| crystal | space group | system | functional | remark | result |
|---|---|---|---|---|---|
| LuAuAg | I4mm | - | DFT-LDA | - | DOS within ~0.2 eV of E_F 0.322 states/eV per atom; average Fermi velocity 6.852 10⁵ m/s |
| kotulskite (palladium monotelluride) | P63/mmc | [1-100]–[0001] shear strain: +1.5% | DFT (r2SCAN) | - | lowest ω_opt(Γ) (< 0 if imaginary) 73.57 cm-1 |
| C32H30O8S2 | P-1 | at 0.5 GPa | rev-vdW-DF2 | - | hole conductivity effective mass (directional harmonic mean) 5.393 m_e |
| Sc4MgZnGa2 | P4/mmm | - | r2SCAN-L | doubtful: it includes the strain energy of another functional's geometry | E_f -0.4 eV per atom |
| RuPdP | F-43m | - | DFT-LDA | - | DOS within ~0.2 eV of E_F 0.400 states/eV per atom; average Fermi velocity 7.111 10⁵ m/s |
| RhInCu2 | Pmm2 | - | hybrid DFT (HSE06) | without LO-TO splitting | highest-frequency Γ mode without LO–TO splitting 230 cm-1 |
| HgCdSTe | R3m | ε_biax = -2% in the (0001) plane | DFT (r2SCAN) | - | E_strain 6.326 meV atom⁻¹; average in-plane stress (tensile positive) -1.581 GPa |
| Hf2Zr2Se7Te | Pm | - | vdW-DF | doubtful: it includes the strain energy of another functional's geometry | E_f -1.4 eV per atom |